Compound & System & Method & Remark & Zn 1s BE shift (initial state only) vs. mean Zn BE of the defect-free film [eV] & Initial-state ΔBE(Zn 1s) vs. the same atom without the defect [eV] \\
\hline
amorphous InGaZnO4 of low density (5.24 g/cm³) & Zn atom (bonded to 4 O; 3.93 Å from the defect) at an O vacancy holding two H (charge +2; as one H on metal and a hydroxyl; the missing O was bonded to 2 Ga and 1 Zn; nearest metals Ga at 1.7 Å, Ga at 1.9 Å, In at 4.0 Å, Ga at 4.0 Å and Zn at 4.2 Å) & r2SCAN meta-GGA & not checked against measurements; a learned potential made the glass; without the cell's charged background, about 0.2 eV higher per unit of positive charge; with the core hole its sign may differ & -0.08 & 0.03 \\